Isopropoxodimethylaluminium adsorbed on a full inhibitor layer of aniline (bound by aniline → C6H6N* + ½ H2; 2.0 per nm²), less one molecule per cell, on bare W(110) (1.48 nm² cell) was studied in r2SCAN+rVV10, where its minimum interatomic distance between Al of the adsorbed molecule and W of the substrate surface equals 2.78 Å, its minimum interatomic distance between O of the adsorbed molecule and W of the substrate surface equals 2.16 Å and its z-position of the precursor Al relative to the top heavy atom of the undisturbed layer equals -0.1 Å.